First-principles data

1. IrTaO4 (space group I4_1md): r²SCAN reciprocal of the direction-averaged inverse hole effective mass 1.242 m_0
2. YCuSe2 (space group C2/m): GGA-PBEsol reciprocal of the direction-averaged inverse hole effective mass 0.340 m_0, G_H 28.29 GPa, VRH Young's modulus 72.95 GPa, Hill-averaged Poisson ratio 0.289, v_L (polycrystal) 4.049 km/s, transverse wave speed c_T in a polycrystalline solid 2.205 km/s
3. KSrSb (space group P6_3/mmc): r²SCAN reciprocal of the direction-averaged inverse hole effective mass 0.193 m_0
4. Ca3ZnN2O (space group P4/mmm): GGA-PBEsol reciprocal of the direction-averaged inverse hole effective mass 0.651 m_0, G_H 55.42 GPa, VRH Young's modulus 139.2 GPa, elastic tensor component C11 173.3 GPa, elastic tensor component C12 41.28 GPa
5. Na2Be2AsP (space group Imma): AM05 reciprocal of the direction-averaged inverse hole effective mass 0.320 m_0
6. YAgS2 (space group P2/m): r²SCAN reciprocal of the direction-averaged inverse hole effective mass 0.446 m_0
7. BiSeO (space group I4/mmm): rMGGAC reciprocal of the direction-averaged inverse hole effective mass 0.371 m_0
8. BaCdO2 (space group P3121): GGA-PBEsol (remark: doubtful) reciprocal of the direction-averaged inverse hole effective mass 5.344 m_0